Calculated properties

## B2 HoMg(111) on a rhombohedral Al₂O₃(0001) substrate
r2SCAN+rVV10 with HSE06 band edges results
remark: this method failed a lab check: a barrier's change between two metals on one substrate; 4f levels left out
electron barrier height: 2.66 eV
hole barrier height: 5.53 eV

## AlP(001) with a Zr₂Si overlayer
r2SCAN with HSE06 band edges results
remark: this method failed its lab check
electron barrier height: 0.44 eV
hole barrier height: 1.81 eV

## InGaAs₂(001) with a Ta₂B overlayer
r2SCAN with HSE06 band edges results
remark: this method failed its lab check
electron barrier height: -0.02 eV
hole barrier height: 0.54 eV

## Au(111) on top of BaWO₄(101)
r2SCAN+rVV10 with HSE06 band edges results
electron barrier height: 3.76 eV

## cubic TaN(100) on a tetragonal BaAu₂O₄(101) substrate
r2SCAN+rVV10 with HSE06 band edges results
remark: this method failed a lab check: a barrier's change between two metals on one substrate
electron barrier height: 1.59 eV
hole barrier height: 1.41 eV

## AlGaN₂(10-10) with a ScRe₂ overlayer
r2SCAN with HSE06 band edges results
remark: this method failed its lab check
electron barrier height: 2.22 eV
hole barrier height: 1.96 eV

## tetragonal WSi₂(001) on an orthorhombic Ca₂Si(001) substrate
r2SCAN+rVV10 with HSE06 band edges results
remark: this method failed a lab check: a barrier's change between two metals on one substrate
electron barrier height: 0.63 eV
hole barrier height: 0.05 eV

## hexagonal Ti₅Si₃(10-10) on a tetragonal GeO₂(100) substrate
r2SCAN+rVV10 with HSE06 band edges results
remark: this method failed a lab check: a barrier's change between two metals on one substrate
electron barrier height: -0.13 eV
hole barrier height: 3.88 eV

## Mg₀.₆Hf₀.₄O₁.₄–SiGe interface
r2SCAN with hybrid band edges results
remark: a learned potential made the glass; this method failed its lab check
electron injection barrier: 1.997 eV
hole injection barrier: 3.338 eV

## hexagonal Mo₂GaC(0001) on a cubic BAs(110) substrate
r2SCAN+rVV10 with HSE06 band edges results
remark: this method failed a lab check: a barrier's change between two metals on one substrate
electron barrier height: 1.31 eV
hole barrier height: 0.45 eV

## orthorhombic MoP₂(010) on a wurtz-stannite Cu₂CdSiSe₄(110) substrate
r2SCAN+rVV10 with HSE06 band edges results
remark: this method failed a lab check: a barrier's change between two metals on one substrate
electron barrier height: 0.91 eV
hole barrier height: 0.67 eV

## bcc Na(100) on a rhombohedral KPrTe₂(10-14) substrate
r2SCAN+rVV10 with HSE06 band edges results
remark: this method failed a lab check: a barrier's change between two metals on one substrate; 4f levels left out
electron barrier height: 0.11 eV
hole barrier height: 1.49 eV

## InGaAs₂(001) with a Ca overlayer
r2SCAN with HSE06 band edges results
remark: this method failed a lab check: a barrier's change between two contacts on one III–V crystal; this method failed a lab check: a barrier's change between two nitrides or other such compounds on Si or Ge
electron barrier height: -0.42 eV
hole barrier height: 0.94 eV

## AlGaN₂(10-10) with a Ni₅Ga₃ overlayer
r2SCAN with HSE06 band edges results
remark: this method failed its lab check
electron barrier height: 1.88 eV
hole barrier height: 2.30 eV

## P63/mmc Cr2AlC(0001) on R-3 BaSnF6(11-20)
r2SCAN+rVV10 with HSE06 band edges results
remark: this method failed a lab check: a barrier's change between two metals on one substrate
electron barrier height: 1.54 eV
hole barrier height: 6.21 eV

## P63/mcm Y5Si3(10-10) on Pbam Ca2SnO4(010)
r2SCAN+rVV10 with HSE06 band edges results
remark: this method failed a lab check: a barrier's change between two metals on one substrate
electron barrier height: 0.67 eV
hole barrier height: 3.80 eV

## Mg(0001) on Sr-ended SrHfO3(101) (orthorhombic perovskite structure)
r2SCAN+rVV10 with HSE06 band edges results
electron barrier height: 1.69 eV

## PdCu3 on AlN(000-1)
r2SCAN with HSE06 band edges results
remark: this method failed its lab check
electron barrier height: 3.56 eV
hole barrier height: 2.04 eV

## Gd3Si5 on InAlAs2(110)
r2SCAN with HSE06 band edges results
remark: this method failed a lab check: a barrier's change between two contacts on one III–V crystal; this method failed a lab check: a barrier's change between two nitrides or other such compounds on Si or Ge; 4f levels left out
electron barrier height: 0.50 eV
hole barrier height: 0.86 eV

## rutile RuO₂(101) on a γ-Bi₂MoO₆(110) substrate
r2SCAN+rVV10 with HSE06 band edges results
remark: this method failed a lab check: a barrier's change between two metals on one substrate
electron barrier height: 0.80 eV
hole barrier height: 2.25 eV

## GaN(000-1) with a TaPd₃ overlayer
r2SCAN with HSE06 band edges results
remark: this method failed its lab check
electron barrier height: 1.05 eV
hole barrier height: 2.11 eV

## MoAl5 on CdSe(10-10)
r2SCAN with HSE06 band edges results
remark: this method failed its lab check
electron barrier height: 0.00 eV
hole barrier height: 1.42 eV

## Cmcm LaRh(001) on 6H SiC(10-10)
r2SCAN+rVV10 with HSE06 band edges results
remark: this method failed a lab check: a barrier's change between two metals on one substrate
electron barrier height: 1.62 eV
hole barrier height: 1.30 eV

## cubic TiN(100) on an orthorhombic Sr₃As₄(010) substrate
r2SCAN+rVV10 with HSE06 band edges results
remark: this method failed a lab check: a barrier's change between two metals on one substrate
electron barrier height: 0.07 eV
hole barrier height: 1.06 eV

## GaN(0001) with a Sc overlayer
r2SCAN with HSE06 band edges results
remark: this method failed its lab check
electron barrier height: 1.65 eV
hole barrier height: 1.50 eV

## La2Ni3 on GaAs(110)
r2SCAN with HSE06 band edges results
remark: this method failed its lab check
electron barrier height: 0.61 eV
hole barrier height: 0.62 eV

## Si(001) with an Y₃Si₅ overlayer, with segregated Sr
r2SCAN with HSE06 band edges results
remark: this method failed its lab check
electron barrier height: 0.26 eV
hole barrier height: 0.86 eV

## Al₂O₃–InP interface
r2SCAN with hybrid band edges results
remark: a learned potential made the glass; this method failed its lab check
electron injection barrier: 2.929 eV
hole injection barrier: 2.992 eV

## cubic Co₂MnSi(110) on a mullite-type Bi₂Al₄O₉(010) substrate
r2SCAN+rVV10 with HSE06 band edges results
remark: this method failed a lab check: a barrier's change between two metals on one substrate
electron barrier height: 1.00 eV
hole barrier height: 2.86 eV

## NbNi3 on GaN(10-10)
r2SCAN with HSE06 band edges results
remark: this method failed its lab check
electron barrier height: 0.80 eV
hole barrier height: 2.36 eV

## V(110) on Mg-ended KMgF3(001) (cubic perovskite structure)
r2SCAN+rVV10 with HSE06 band edges results
electron barrier height: 3.48 eV

## Bi on InAlP2(110)
r2SCAN with HSE06 band edges results
remark: this method failed a lab check: a barrier's change between two contacts on one III–V crystal; this method failed a lab check: a barrier's change between two nitrides or other such compounds on Si or Ge
electron barrier height: 1.21 eV
hole barrier height: 1.03 eV